Computed values

- Rh4NbSc [F-43m, cubic]: PET-OMat-S (machine-learned potential) lowest optical phonon at the zone centre (negative if imaginary) -90.61 cm⁻¹